Simulation summary

Ir1 Li2 O4 (P2/c) was studied in r2SCAN meta-GGA, where its maximum local magnetic moment equals 0.98 Bohr magnetons and its spontaneous magnetization equals 0.44 T.

Within DFT (PBE), Sc3 Si4 Ti1 Zr2 (P-4n2) is found to have a maximum local magnetic moment of 0.65 Bohr magnetons, a spontaneous magnetization of 0.00 T, a magnitude of the spin polarisation of the Fermi-level density of states of 0.0 % and an energy advantage of parallel spin alignment over the best alternative arrangement of -7 meV per magnetic atom.

Within r2SCAN meta-GGA, Fe1 O6 Pb2 Sb1 (C2/m) is found to have a maximum local magnetic moment of 3.90 Bohr magnetons, a spontaneous magnetization of 0.00 T and an energy advantage of parallel spin alignment over the best alternative arrangement of -62 meV per magnetic atom.

O5 Sc2 Tc1 (C2/c) was studied in r2SCAN meta-GGA, where its maximum local magnetic moment equals 1.69 Bohr magnetons, its spontaneous magnetization equals 0.00 T and its energy advantage of parallel spin alignment over the best alternative arrangement equals -23 meV per magnetic atom.